Calculated properties

With r²SCAN with HSE06 band edges, we obtain for a vanadium vacancy defect in orthorhombic gallium orthovanadate (GaVO$_{4}$) (#63) (in the growth limit that most favours this defect) (remark: further charges may be stable) a formation energy with Fermi level at valence band top (charge +3) of 3.08 eV, a formation energy with Fermi level at valence band top (charge +2) of 2.52 eV, a formation energy with Fermi level at valence band top (charge +1) of 3.72 eV, a formation energy with Fermi level at valence band top (charge 0) of 6.29 eV, a formation energy with Fermi level at valence band top (charge -1) of 8.84 eV and a formation energy with Fermi level at valence band top (charge -2) of 11.84 eV. With r²SCAN+rVV10 with HSE06 band edges, we obtain for Ge on As's site in orpiment (As2S3) (P21/c) (site 4e at 0.38 0.18 0.01, in the growth that favours it most) a formation energy with Fermi level at valence band top (charge +1) of 0.36 eV, a formation energy with Fermi level at valence band top (charge 0) of 1.16 eV and a formation energy with Fermi level at valence band top (charge -1) of 2.25 eV. With r²SCAN with HSE06 band edges, we obtain for As at the Ge position in trigonal barium tetragermanate (BaGe$_{4}$O$_{9}$) (#150) (2d (1/3, 2/3, z) with z = 0.1) a unpaired electrons (charge +1) of 0.00, a unpaired electrons (charge 0) of 1 and a unpaired electrons (charge -1) of 0.00. Calculations on the (11$\bar{1}$) surface plane of monoclinic C$_{12}$H$_{12}$Cl$_{4}$Cu$_{2}$N$_{6}$ (#15) (H (out of 3 H) termination above 2 H (out of 3 H) and 2 H) with r²SCAN+rVV10 yield an outer atoms move out from slab middle (H) of -0.38 Å.